Computed values

| formula | symmetry | system | theory | remark | result |
|---|---|---|---|---|---|
| interstitial O in amorphous InGaZnO4 of low density (4.75 g/cm³) | - | at a site where it rests at charge 0 as a peroxide ion, with O bonded to Ga at 1.90 Å, In at 2.28 Å, and O bonded to Zn at 2.15 Å, In at 2.25 Å, In at 2.26 Å | DD-PBE0 | a learned potential made the glass; not checked against measurements, and a related check on crystals missed; a single hole may be bound too weakly; one site in one model; includes a lasting rearrangement of the glass; a lower form of another sort isn't counted | charge-state transition level (2-/1-) under the CBM 2.55 eV; charge-state transition level (2-/1-) referenced to the VBM 1.60 eV |
| interstitial hydrogen in amorphous indium magnesium oxide (In:Mg = 5:1) | - | S6 (145-atom structural model) | HSE06 | a learned potential made the glass; not checked against measurements; the RPA puts such levels lower in energy | (+1/-1) CTL below the CBM (minimum-energy site for each charge, hydridic H only at -1) -1.45 eV |
| interstitial oxygen in amorphous indium zinc oxide (In:Zn = 5:1) | - | site hosting a peroxide anion at net defect charge 0, cation–O distances 1.95 Å (Zn) and 2.36 Å (In) for one atom, 2.12 Å (Zn) and 2.15 Å (In) for the other | r²SCAN | a learned potential made the glass; not checked against measurements, and a related check on crystals missed; a single hole may be bound too weakly; one site in one model; includes a lasting rearrangement of the glass | charge-state transition level (1-/0) under the CBM 0.20 eV; charge-state transition level (2-/1-) under the CBM 0.58 eV; charge-state transition level (1-/0) referenced to the VBM 0.69 eV; charge-state transition level (2-/1-) referenced to the VBM 0.32 eV |
| V_O in a-In-Ga-Zn-O (In:Ga:Zn = 4:1:1) | - | S3 (174-atom structural model) | HSE06 (relaxed in HSE06) | a learned potential made the glass; not checked against measurements; the RPA puts such levels lower in energy | depth of the thermodynamic transition level ε(+2/0) below the CBM, using the most stable site for each charge -0.32 eV |
| interstitial O₂ in a-InGaZnO with In:Ga:Zn = 3:1:2 | - | averaged over void-adjacent sites | r²SCAN | a learned potential made the glass; not checked against measurements, and a related check on crystals missed | charge-state transition level (1-/0) under the CBM 0.26 eV |
| O at an interstitial site in a-In₂O₃ | - | mean across sites | HSE06 (relaxed in HSE06) | a learned potential made the glass; not checked against measurements, and a related check on crystals missed; the RPA puts such levels lower in energy | charge-state transition level (2-/0) under the CBM 0.63 eV |
| interstitial hydrogen in amorphous indium tungsten oxide (In:W = 14:1) | - | S6 (156-atom structural model) | HISS | a learned potential made the glass; not checked against measurements | (+1/-1) CTL below the CBM (minimum-energy site for each charge, hydridic H only at -1) -0.92 eV; depth of the thermodynamic transition level ε(+1/-1) below the CBM, using the most stable site for each charge -0.72 eV |
| oxygen vacancy (V_O) in amorphous indium zinc oxide with In:Zn = 1:1 | - | mean across sites | DD-PBE0 | a learned potential made the glass; not checked against measurements; leaves out sites that trap nothing, so probably too deep for the whole film; some of its traps are shallow in r2SCAN, and may ionise in a larger cell | charge-state transition level (0/2+) under the CBM -0.01 eV; energy of the conduction band minimum relative to the (+2/0) transition level, after any downhill hop at each charge -0.16 eV |
| interstitial oxygen in amorphous indium gallium oxide (In:Ga = 1:5) | - | at a site where it relaxes in charge state 0 to a peroxide ion, with O–Ga bonds of 1.97 and 2.01 Å on one O and 1.92 and 2.02 Å on the other | HSE06 | a learned potential made the glass; not checked against measurements, and a related check on crystals missed; a single hole may be bound too weakly; one site in one model; includes a lasting rearrangement of the glass; a lower form of another sort isn't counted | charge-state transition level (2-/1-) under the CBM 2.34 eV; charge-state transition level (2-/1-) referenced to the VBM 0.69 eV |
| interstitial oxygen in amorphous indium gallium oxide (In:Ga = 2:1) | - | site hosting a peroxide anion at net defect charge 0, cation–O distances 2.07 Å (Ga), 2.31 and 2.55 Å (both In) for one atom, 2.14 and 2.19 Å (both In) for the other | r²SCAN | a learned potential made the glass; not checked against measurements, and a related check on crystals missed; the RPA puts such levels lower in energy; one site in one model | charge-state transition level (2-/0) under the CBM 0.70 eV |
| N on O's site in amorphous Ga-Zn oxide (Ga:Zn = 5:1) | - | mean over sites | r²SCAN | a learned potential made the glass; not checked against measurements, and a related check on crystals missed; a single hole may be bound too weakly | charge-state transition level (0/1+) under the CBM 1.46 eV; charge-state transition level (1-/0) under the CBM 1.17 eV; charge-state transition level (0/1+) referenced to the VBM 0.76 eV; charge-state transition level (1-/0) referenced to the VBM 1.05 eV |
| interstitial hydrogen in amorphous indium hafnium oxide (In:Hf = 5:1) | - | S2 (155-atom structural model) | r²SCAN | a learned potential made the glass; not checked against measurements; the RPA puts such levels lower in energy | (+1/-1) CTL below the CBM (minimum-energy site for each charge, hydridic H only at -1) -1.07 eV |
| interstitial H in amorphous In-Si-Zn oxide (In:Si:Zn = 3:1:2) | - | 145-atom sample no. 4 | HSE06 | a learned potential made the glass; not checked against measurements; the RPA puts such levels lower in energy | (+1/-1) CTL below the CBM (minimum-energy site for each charge, hydridic H only at -1) -0.69 eV; depth of the thermodynamic transition level ε(+1/-1) below the CBM, using the most stable site for each charge -0.48 eV |
| interstitial O in amorphous In-Ga-Zn oxide (In:Ga:Zn = 2:1:3) | - | at a site where it rests at charge 0 as a peroxide ion, with O bonded to Zn at 1.95 Å, Zn at 2.13 Å, In at 2.24 Å, and O bonded to Zn at 2.02 Å, Ga at 2.16 Å, Zn at 2.47 Å | HSE06 | a learned potential made the glass; not checked against measurements, and a related check on crystals missed; the RPA puts such levels lower in energy; one site in one model | charge-state transition level (2-/0) under the CBM 0.82 eV |
| oxygen vacancy (V_O) in amorphous gallium zinc oxide with Ga:Zn = 1:5 | - | mean over samples | r²SCAN | a learned potential made the glass; not checked against measurements; the RPA puts such levels lower in energy | depth of the thermodynamic transition level ε(+2/0) below the CBM, using the most stable site for each charge -0.22 eV |
| V_O in a-In-Sn-Zn-O (In:Sn:Zn = 1:1:1) | - | mean across sites | HSE06 | a learned potential made the glass; not checked against measurements; the RPA puts such levels lower in energy; leaves out sites that trap nothing, so probably too deep for the whole film; some of its traps are shallow in r2SCAN, and may ionise in a larger cell | charge-state transition level (0/2+) under the CBM -0.41 eV; energy of the conduction band minimum relative to the (+2/0) transition level, after any downhill hop at each charge -0.53 eV; +2/0 thermodynamic charge-state transition level below the conduction band minimum, one site for both charges -0.10 eV |
| interstitial O in amorphous In-Ga-Zn oxide (In:Ga:Zn = 3:1:1) | - | at a site where it rests at charge 0 as a peroxide ion, with O bonded to Zn at 1.99 Å, In at 2.18 Å, and O bonded to In at 2.15 Å, In at 2.24 Å, In at 2.64 Å | HSE06 (relaxed in HSE06) | a learned potential made the glass; not checked against measurements, and a related check on crystals missed; one site in one model; includes a lasting rearrangement of the glass | charge-state transition level (2-/1-) under the CBM 1.04 eV; charge-state transition level (2-/0) referenced to the VBM 1.72 eV; charge-state transition level (2-/1-) referenced to the VBM 1.19 eV |
| Cl_O in amorphous Ga-Zn oxide (Ga:Zn = 1:2) | - | O site originally coordinated by Ga (1.85 Å) and three Zn (2.01, 2.01 and 2.10 Å) | DD-PBE0 | a learned potential made the glass; not checked against measurements; one site in one model; one of its charges may have a lower form; may include the glass's own relaxation; the ion has left its site, so it's more like an interstitial near a neutral vacancy; includes a lasting rearrangement of the glass | charge-state transition level (1-/1+) under the CBM 0.41 eV |
| ScAl₇N₈ | Cm | P in an interstitial position, chemically ordered alloy | r2SCAN with HSE06 band edges | a lower state may be missing; not converged with the cell's size; the host's gap may be too narrow | charge-state transition level (1-/0) under the CBM 1.96 eV |
| interstitial O in amorphous In-Ga-Zn oxide (In:Ga:Zn = 2:1:2) | - | at a site where it rests at charge 0 as a peroxide ion, with O bonded to Zn at 2.10 Å, In at 2.20 Å, In at 2.23 Å, and O bonded to In at 2.30 Å, In at 2.41 Å, In at 2.44 Å | r²SCAN | a learned potential made the glass; not checked against measurements, and a related check on crystals missed; a single hole may be bound too weakly; one site in one model | charge-state transition level (1-/0) under the CBM 0.59 eV; charge-state transition level (2-/1-) under the CBM 0.86 eV; charge-state transition level (1-/0) referenced to the VBM 0.68 eV; charge-state transition level (2-/1-) referenced to the VBM 0.42 eV |
| O vacancy occupied by a single H atom in amorphous In-Hf-Zn-O (In:Hf:Zn = 3:1:2) | - | mean across sites | HSE06 | a learned potential made the glass; not checked against measurements; the RPA puts such levels lower in energy; some of its traps are shallow in r2SCAN, and may ionise in a larger cell; at some sites another trap is over 1 eV lower | charge-state transition level (1-/1+) under the CBM -0.43 eV; energy of the conduction band minimum relative to the (+1/-1) transition level, after any downhill hop at each charge -0.56 eV |
| interstitial hydrogen in amorphous indium tin oxide (In:Sn = 9:1) | - | S6 (153-atom structural model) | HSE06 (relaxed in HSE06) | a learned potential made the glass; not checked against measurements; the RPA puts such levels lower in energy | (+1/-1) CTL below the CBM (minimum-energy site for each charge, hydridic H only at -1) -1.53 eV; depth of the thermodynamic transition level ε(+1/-1) below the CBM, using the most stable site for each charge -1.04 eV |